| Formula | Symmetry | System | Theory | Migration barrier for K by vacancies [eV] |
|---|---|---|---|---|
| KBa3F6 | R-3m | ion: K, by: vacancy, directions: 1 | rev-vdW-DF2 (on a learned potential's structures, which DFT didn't relax again where its forces were small, with any size correction from that potential's own relaxations) | 0.62 |